Calculated properties

GGA-PBEsol gives Y2ScZr3N6 (010) in C2/m, monoclinic (9.8 Å thin film) a specific surface energy of 2.59 J m⁻².

EAM (force field) gives Fe3Pt2Ni in P4/mmm an elastic constant C44 of 98.12 GPa, a Poisson's ratio (Voigt–Reuss–Hill average) of 0.388, an aggregate compressional wave velocity VP of 3.814 km/s, a transverse elastic wave velocity in the polycrystal of 1.630 km/s and a Debye temperature ΘD from the average sound velocity of 238.4 K.

rev-vdW-DF2 gives the (110) surface of Sn4SeTe3 in P2/c (11.1 Å film) (remark: doubtful: it includes the strain energy of another functional's geometry) a specific surface energy of 0.39 J m⁻².

PET-OMat-S (machine-learned potential) gives Ca3Ag3AsSb2 in P-62m, hexagonal (remark: without LO-TO splitting) a top zone-centre optical mode of 205 cm⁻¹.

PET-OMat-S (machine-learned potential) predicts that Ru incorporated on the Rh sublattice in RhP3 (rhodium triphosphide) in Im-3, cubic (1 in every 8 substituted) has a substitutional energy of 0.43 eV.

PBEsol+DMFT gives Pd3AgZn in C2/m, monoclinic a highest long-lived on-site d-electron moment in the paramagnetic (PM) phase of 0.015 μ_B and a largest unscreened (instantaneous) d-shell local moment of 0.538 μ_B.

GGA-PBEsol predicts that SrCa3Rh2Ag2N2 in Fmmm, orthorhombic has a ΔHf of -0.55 eV/atom.

r²SCAN predicts that SrAs2S6 in P-31m, trigonal has a ΔHf of -0.39 eV/atom.

r²SCAN+rVV10 predicts that a neutral Sn antisite on the In site (site 2 of 4) in In9GaSn2 in P4/mmm, tetragonal (24 atoms/cell) has a DOS within ~0.4 eV of EF of 0.467 states/eV per atom.

r²SCAN gives In incorporated on the Sn sublattice (site 5 of 5) in Sn5Ge3Si4 in Pm, monoclinic (1 in every 10 substituted) a DOS within ~0.4 eV of EF of 0.115 states/eV per atom.

SevenNet-0 (machine-learned potential) gives Pd3Ni7 in C2/m, monoclinic a ΔHf of 0.07 eV/atom.

r²SCAN gives Ra2ZrO4 (001) in I4/mmm, tetragonal (13.8 Å thin film) an E_vac − E_CBM of 0.54 eV.

r²SCAN predicts that Cd2Hg2Zn3Te7 in Cm, monoclinic has a lattice parameter a of 7.796 Å, a unit-cell parameter b of 4.500 Å and a c of 25.98 Å.

HSE06 gives the (110) surface of La4CSe3 in P2/c (10.7 Å film) an E_vac − EF of 2.33 eV.

SOGGA gives a neutral As monovacancy in LaCu4AsP2 in P4/nmm, tetragonal (32 atoms/cell) a DOS within ~0.4 eV of EF of 0.235 states/eV per atom.

r²SCAN+D3(BJ) gives a sheet of Ag2HfCl6 in P-31m, trigonal (2-layer) a cleavage energy Ecl of 0.20 J m⁻².

HSEsol gives Ra2TeF2 (101) in I4/mmm, tetragonal (8.5 Å thin film) a computed band-gap energy of 2.06 eV.

r²SCAN gives Tl2In2ZrTe4 in P-1 a lattice parameter a of 4.316 Å, a unit-cell parameter b of 7.642 Å, a c of 9.907 Å, a mass per unit volume of 6.783 g/cm^3, a mean distance to the closest neighbouring atom of 3.028 Å and a mean separation ⟨d⟩ between thallium and its 4 closest neighbors of 3.340 Å.

rMS-RPBEl predicts that the (100) surface of NaAuSe2 in P21/c (13.6 Å film) has an E_vac − E_CBM of 4.06 eV.

r²SCAN+SOC predicts that Ga substituting for In (3-fold site) in Ba3In5 in P63/mmc (1 in 20) (remark: doubtful: it includes the strain energy of another functional's geometry) has a substitutional energy of 0.24 eV.

GGA-PBEsol gives FeAuSb4 in P21/c, monoclinic a compression modulus of 94 GPa.

r²SCAN predicts that ZrNbGa (100) in P4/nmm, tetragonal (3.8 Å thin film) has a specific surface energy of 2.13 J m⁻².

r²SCAN gives Y2InSn2 in P4/mbm, tetragonal a lattice parameter a of 7.811 Å, a c of 4.420 Å, a mass per unit volume of 6.527 g/cm^3, a mean distance to the closest neighbouring atom of 2.995 Å and a shortest interatomic distance d_min of 2.870 Å.

r²SCAN gives LaInOSe2 in Aem2, orthorhombic a computed maximum gap around the Fermi energy of 1.308 eV and a computed occupied-unoccupied gap of 1.308 eV.